(101)-oriented alpha-cristobalite SiO2 with a silanol number of 4.9 OH/nm2 (all single silanols), reaction O-SiH2(NHtBu)* + iPrOH → O-SiH2(OiPr)* + tBuNH2 (co-reactant's ligand exchange; following O-H* + SiH2(NHtBu)2 → O-SiH2(NHtBu)* + tBuNH2; the grafted Si is bonded to one O of the surface), 1.63 nm² cell by r2SCAN+rVV10 → Si-O distance at the transition state (a bond that the reaction forms) 2.10 Å, H-O distance at the transition state (a bond that the reaction forms) 1.31 Å, H-N distance at the transition state (a bond that the reaction forms) 1.05 Å, O-H distance at the transition state (a bond that the reaction breaks, shorter of two) 1.11 Å, O-H distance at the transition state (a bond that the reaction breaks, longer of two) 1.77 Å, Si-N distance at the transition state (a bond that the reaction breaks) 1.86 Å